Calculated properties

Crystal, Method, Remark, Barrier height from the separately adsorbed reactants [eV]
reaction Ru(C2H5)Cp(CO)2* + O* → Ru(C2H5)Cp(CO)* + CO2* on Ru(0001), r2SCAN+rVV10//rev-vdW-DF2, "the same calculation in rev-vdW-DF2 missed its lab check; the saddle is only one stage's, and another may be higher; DFT didn't follow the whole path", 1.67